First-principles data

CMnSc2Zn [P4/mmm] was studied in r2SCAN (remark: With all its spins parallel, the crystal lies 288 meV per spin above this order in r2SCAN, which is far more than in the model. So its spins don't follow the model, and none of these values can be relied on), where its mean spins with what they induce (Mn) equals 2.55 μB.